Formula; Symmetry; Method; Length of lattice vector a [Å]; Lattice parameter c [Å]; Crystallographic density D_x [g/cm3]; Average nearest-neighbor distance ⟨d_NN⟩ [Å]; Shortest Br nearest-neighbour distance [Å]; Longest Br bond length in the first coordination shell [Å]
tetragonal NiCs₂BrCl₅; No. 107; HSE06 hybrid DFT; 7.465; 10.26; 3.379; 2.568; 2.377; 2.377